Computed values

Formula  Case  Functional  Remark  Result
low quartz (silicon dioxide)  Ge_Si-V_O complex, ground-state structure at each charge state q  DFT-r2SCAN  not checked against measurements  relaxation volume (charge 0) -6.7 Å³; slope of the formation energy with tensile biaxial strain in the (001) plane (charge 0) 28 meV/%; slope of the formation energy with tensile strain under uniaxial stress along [100] (charge 0, minimum over orientations) 2 meV/%; slope of the formation energy with tensile strain under uniaxial stress along [100] (charge 0, maximum over orientations) 30 meV/%
aminated (001)-oriented monoclinic HfO2 with surface densities of 3.8 nm⁻² for bridging NH2 and 3.8 nm⁻² for bridging OH  C atom (in CO2; bonded to 2 O, and to N of the surface) of reacted CO2 (turned into CH2NO2 (with NH2 from the slab, on Hf)), 0.95 nm⁻² coverage  r²SCAN on r²SCAN+rVV10 geometries  the surface is metastable, as it has a lower form; other products may be lower  Bader charge of C (ground state) 2.17 e